First-principles data

- Mg4N2Te (Fd-3m): DFT (PBE) net spin moment 0.00 μB/atom
- Mg7Dy (#229): DFT (PBE) K_0 37 GPa